Simulation summary

a-HfO2 slab with 6.7 surface OH per nm², reaction O-H* + HfI4 → O-HfI3* + HI at a full inhibitor layer of (dimethylamino)trimethylsilane (bound by SiMe3(NMe2) + H* → SiC3H9* + C2H7N; 2.5 per nm²), 1.19 nm² cell, gas at 10 Pa by transition-state theory on r²SCAN+rVV10 (remark: not checked against measurements; one patch of a glass that a learned potential made; with estimated vibrations) => log10 of the site-normalised net rate (s⁻¹) at 150 °C, parallel reactions not considered -6.9, log10 of the site-normalised net rate (s⁻¹) at 250 °C, parallel reactions not considered -5.9, log10 of the site-normalised net rate (s⁻¹) at 350 °C, parallel reactions not considered -5.2
α-cristobalite SiO2(101) with 4.9 NH2 per nm², reaction N-H* + HfCp(NMe2)3 → N-Hf(NMe2)3* + CpH (HfCp(NMe2)3 = (cyclopentadienyl)tris(dimethylamido)hafnium), 1.63 nm² cell, gas at 10 Pa by transition-state theory on optB88-vdW//r²SCAN+rVV10 (remark: r2SCAN+rVV10 missed its lab check on sticking probabilities; a higher saddle may lie on the way; a lower path may exist; the slab has a lower form; the surface is metastable, as it has a lower form; with estimated vibrations) => log10 of the site-normalised net rate (s⁻¹) at 150 °C, parallel reactions not considered -10.4, log10 of the site-normalised net rate (s⁻¹) at 250 °C, parallel reactions not considered -9.2, log10 of the site-normalised net rate (s⁻¹) at 350 °C, parallel reactions not considered -8.4, log10 of the site-normalised net rate (s⁻¹) at 450 °C, parallel reactions not considered -7.8
a-MoO3 with 4.1 OH/nm² (Mo native oxide model), reaction O-H* + Ru(tmm)(CO)3 → O-Ru(CO)3(tmm·H)* (Ru(tmm)(CO)3 = tricarbonyl(trimethylenemethane)ruthenium) at a full inhibitor layer of aniline (bound by aniline + OH* → C6H6N* + H2O; 2.7 per nm²), less one molecule per cell,, 1.46 nm² cell, gas at 10 Pa by transition-state theory on optB88-vdW//r²SCAN+rVV10 (remark: not checked against measurements; a structure isn't fully relaxed; from a constrained structure, not a true saddle; one patch of a glass that a learned potential made; the product can fall back, so it assumes a further step that takes 1 s; with estimated vibrations) => log10 of the site-normalised net rate (s⁻¹) at 150 °C, parallel reactions not considered -6.4, log10 of the site-normalised net rate (s⁻¹) at 250 °C, parallel reactions not considered -7.6, log10 of the site-normalised net rate (s⁻¹) at 350 °C, parallel reactions not considered -8.5
TiN(111), with a full layer of O in the places of the next N, and H on one O in three, reaction O-H* + Mo(cht)(CO)3 → O-Mo(CO)3(cht·H)* (Mo(cht)(CO)3 = tricarbonyl(cycloheptatriene)molybdenum), 0.93 nm² cell, gas at 10 Pa by transition-state theory on r²SCAN+rVV10 (remark: this method missed its lab check on sticking probabilities; a higher saddle may lie on the way; a lower path may exist; a structure isn't fully relaxed; crowded by its periodic images; the product can fall back, so it assumes a further step that takes 1 s) => log10 of the site-normalised net rate (s⁻¹) at 150 °C, parallel reactions not considered -8.6, log10 of the site-normalised net rate (s⁻¹) at 250 °C, parallel reactions not considered -9.7, log10 of the site-normalised net rate (s⁻¹) at 350 °C, parallel reactions not considered -10.5, log10 of the site-normalised net rate (s⁻¹) at 450 °C, parallel reactions not considered -11.0